Simulation summary

Compound & Space group & Method & States at Fermi level with spin-orbit coupling [per eV per atom] \\
\hline
Ca$_2$Au$_6$Si$_3$ & No. 189 & r2SCAN meta-GGA & 0.43 \\